When intermetallic SrRhTl₃ (I4mm) is calculated with DFT (r2SCAN), the highest vibration at Γ, without the longitudinal shift is 191 cm⁻¹, the lowest optical vibration is 37 cm⁻¹ and the frequency of Sr in step with its own copies is 78 cm⁻¹.
We ran DFT (r2SCAN) on CaFe₂Si₂ (calcium iron silicide) (I4/mmm) and found that its highest vibration at Γ, without the longitudinal shift is 368 cm⁻¹, its lowest optical vibration is 165 cm⁻¹ and its root-mean-square frequency of the vibrations is 260 cm⁻¹.
We ran DFT (r2SCAN) on BaMg₄Si₃ (barium magnesium silicide) (P4/mmm) and found that its highest vibration at Γ, without the longitudinal shift is 390 cm⁻¹, its lowest optical vibration is 105 cm⁻¹ and its frequency of Ba in step with its own copies is 86 cm⁻¹.
We ran DFT (r2SCAN) on KNaZn2As2 (P-3m1) and found that its highest vibration at Γ, without the longitudinal shift is 248 cm⁻¹, its frequency of the strongest Raman line is 248 cm⁻¹, its scattering efficiency of the strongest Raman line above 50 cm⁻¹ is 5128.0 10⁻⁹ per cm and steradian, its scattering efficiency of all the Raman lines above 50 cm⁻¹, longitudinal ones aside is 5709.8 10⁻⁹ per cm and steradian and its share of the strongest Raman line in the spectrum's area is 90 %.
When HfTiH3 (C2/m) is calculated with DFT (r2SCAN), the highest vibration at Γ, without the longitudinal shift is 1410 cm⁻¹, the lowest optical vibration is 134 cm⁻¹ and the frequency of H in step with its own copies is 1222 cm⁻¹.
We ran DFT (r2SCAN) on Na₃PdC₂ (sodium palladium carbide) (P3̄1m) and found that its highest vibration at Γ, without the longitudinal shift is 1853 cm⁻¹, its lowest optical vibration is 49 cm⁻¹ and its root-mean-square frequency of the vibrations is 494 cm⁻¹.
We ran r2SCAN+rVV10 on orthorhombic CaCl2 (Pnnm) and found that its highest vibration at Γ, without the longitudinal shift is 254 cm⁻¹, its frequency of the strongest Raman line is 213 cm⁻¹, its scattering efficiency of the strongest Raman line above 50 cm⁻¹ is 13.1 10⁻⁹ per cm and steradian, its scattering efficiency of all the Raman lines above 50 cm⁻¹, longitudinal ones aside is 48.2 10⁻⁹ per cm and steradian and its share of the strongest Raman line in the area of all above 50 cm⁻¹, longitudinal ones aside is 27 %.
We ran r2SCAN+rVV10 on GaSCl (Pnma) and found that its highest vibration at Γ, without the longitudinal shift is 450 cm⁻¹, its frequency of the strongest Raman line is 335 cm⁻¹, its scattering efficiency of the strongest Raman line above 50 cm⁻¹ is 556.1 10⁻⁹ per cm and steradian, its scattering efficiency of all the Raman lines above 50 cm⁻¹, longitudinal ones aside is 1209.1 10⁻⁹ per cm and steradian and its share of the strongest Raman line in the area of all above 50 cm⁻¹, longitudinal ones aside is 46 %.
We ran r2SCAN+rVV10 on copper(I) tetrabromoaluminate (CuAlBr₄) (P4̄2c) and found that its highest vibration at Γ, without the longitudinal shift is 408 cm⁻¹, its strongest Raman line between 120 and 400 cm⁻¹ is 209 cm⁻¹, its scattering efficiency of the strongest Raman line between 120 and 400 cm⁻¹ is 224.4 10⁻⁹ per cm and steradian, its scattering efficiency of all the Raman lines between 120 and 400 cm⁻¹, longitudinal ones aside is 468.7 10⁻⁹ per cm and steradian and its share of the strongest Raman line between 120 and 400 cm⁻¹ in the spectrum's area is 36 %.
We ran DFT (r2SCAN) on Li2IrIn (F-43m) and found that its highest vibration at Γ, without the longitudinal shift is 384 cm⁻¹, its lowest optical vibration is 149 cm⁻¹ and its root-mean-square frequency of the vibrations is 253 cm⁻¹.
We ran r2SCAN+rVV10 on BiSbF₆ (R3) and found that its highest vibration at Γ, without the longitudinal shift is 564 cm⁻¹, its strongest Raman line between 120 and 400 cm⁻¹ is 133 cm⁻¹, its scattering efficiency of the strongest Raman line between 120 and 400 cm⁻¹ is 95.0 10⁻⁹ per cm and steradian, its scattering efficiency of all the Raman lines between 120 and 400 cm⁻¹, longitudinal ones aside is 185.9 10⁻⁹ per cm and steradian and its share of the strongest Raman line between 120 and 400 cm⁻¹ in the spectrum's area is 24 %.
When intermetallic Li₃SrMg₄Pt₂ (R3̄m) is calculated with DFT (r2SCAN), the highest vibration at Γ, without the longitudinal shift is 390 cm⁻¹, the lowest optical vibration is 52 cm⁻¹ and the frequency of Sr in step with its own copies is 85 cm⁻¹.
We ran r2SCAN+rVV10 on NaAgRe2O8 (I-4) and found that its highest vibration at Γ, without the longitudinal shift is 973 cm⁻¹, its strongest Raman line between 700 and 1400 cm⁻¹ is 966 cm⁻¹, its scattering efficiency of the strongest Raman line between 700 and 1400 cm⁻¹ is 1285.4 10⁻⁹ per cm and steradian, its scattering efficiency of all the Raman lines between 700 and 1400 cm⁻¹, longitudinal ones aside is 1594.9 10⁻⁹ per cm and steradian and its share of the strongest Raman line between 700 and 1400 cm⁻¹ in the spectrum's area is 42 %.
We ran r2SCAN+rVV10 on calcium selenate (CaSeO₄) (I4₁/a) and found that its highest vibration at Γ, without the longitudinal shift is 869 cm⁻¹, its strongest Raman line between 120 and 400 cm⁻¹ is 385 cm⁻¹, its scattering efficiency of the strongest Raman line between 120 and 400 cm⁻¹ is 42.7 10⁻⁹ per cm and steradian, its scattering efficiency of all the Raman lines between 120 and 400 cm⁻¹, longitudinal ones aside is 105.0 10⁻⁹ per cm and steradian and its share of the strongest Raman line between 120 and 400 cm⁻¹ in the spectrum's area is 8 %.
When intermetallic Er₄YAl₁₅ (R3̄m) is calculated with DFT (r2SCAN), the highest vibration at Γ, without the longitudinal shift is 311 cm⁻¹, the lowest optical vibration is 88 cm⁻¹ and the root-mean-square frequency of the vibrations is 223 cm⁻¹.
We ran DFT (r2SCAN) on CaMg(TeO3)2 (R-3) and found that its highest vibration at Γ, without the longitudinal shift is 709 cm⁻¹, its strongest Raman line between 700 and 1400 cm⁻¹ is 705 cm⁻¹, its scattering efficiency of the strongest Raman line between 700 and 1400 cm⁻¹ is 662.9 10⁻⁹ per cm and steradian, its scattering efficiency of all the Raman lines between 700 and 1400 cm⁻¹, longitudinal ones aside is 662.9 10⁻⁹ per cm and steradian and its share of the strongest Raman line between 700 and 1400 cm⁻¹ in the spectrum's area is 59 %.